monoclinic CsRbO2Cl(010) (space group Cm, No. 8), 9.7 Å film / mBEEF (remark: doubtful: it includes the strain energy of another functional's geometry) / E_surf 0.2 J m-2
orthorhombic Ag2CdGeSe2Te2(110) (space group Fmm2, No. 42), 9.2 Å film / r2SCAN / E_surf 0.4 J m-2